Computed values

formula  space group  system  method  remark  result
ordered Ta$_{0.5}$Nb$_{0.5}$Al$_3$  Cmmm  hafnium atom occupying a niobium lattice site ($\mathrm{Hf_{Nb}}$), in-plane biaxial strain of -0.75%, (010)-oriented ({001} in the tetragonal setting), 1 of 4 sites doped  DFT-PBEsol  -  lattice parameter a 5.370 Å; unit-cell edge length b 8.603 Å; c 5.370 Å; mean dopant–neighbour distance over the 12 closest atoms 2.824 Å; change in average atomic volume 0.512 %
MoS$_3$TeTi  P3m1  iron atom occupying a titanium lattice site ($\mathrm{Fe_{Ti}}$), site fraction 1/4  rev-vdW-DF2  doubtful  lattice parameter a 3.267 Å; c 12.73 Å; mean dopant–neighbour distance over the 3 closest atoms 2.337 Å; change in average atomic volume -2.355 %
Ba2NaAgCu2O4  P-1  Pb substituting for Cu (6-fold site), 1 in 6  DFT-PBE  -  lattice parameter a 5.523 Å; unit-cell edge length b 6.534 Å; c 7.196 Å; mean dopant–neighbour distance over the 2 closest atoms 2.371 Å; change in average atomic volume 5.434 %
ordered Hf$_{0.8}$Zr$_{0.2}$S$_2$  C2/m  -  PBE+D3(BJ)  -  lattice parameter a 22.00 Å; unit-cell edge length b 3.613 Å; c 8.498 Å; ρ 5.754 g/cm³; average distance from each atom to its closest neighbor 2.541 Å; lattice angle β of the conventional cell 105.9 degrees
AsCd$_2$PSr  P4mm  silver atom occupying a cadmium lattice site ($\mathrm{Ag_{Cd}}$), x_Ag = 8.33%  DFT-PBEsol  -  lattice parameter a 4.345 Å; c 7.098 Å; mean dopant–neighbour distance over the 8 closest atoms 2.849 Å; change in average atomic volume -0.885 %
InSn  P6$_3$/mmc  -  DFT-PBE  -  lattice parameter a 4.506 Å; c 6.823 Å; ρ 6.464 g/cm³; average distance from each atom to its closest neighbor 3.111 Å; smallest interatomic separation 3.111 Å
Co$_2$Cu$_3$  R$\bar{3}$m  nickel atom occupying a cobalt lattice site ($\mathrm{Ni_{Co}}$), x_Ni = 12.5%  DFT-PBE  -  lattice parameter a 2.512 Å; c 31.63 Å; mean dopant–neighbour distance over the 12 closest atoms 2.530 Å; change in average atomic volume -0.131 %
Ga$_2$InP$_3$  I$\bar{4}$m2  tin atom occupying an indium lattice site ($\mathrm{Sn_{In}}$), site fraction 1/5  DFT-r2SCAN  -  lattice parameter a 3.968 Å; c 16.91 Å; mean dopant–neighbour distance over the 4 closest atoms 2.538 Å; change in average atomic volume 0.883 %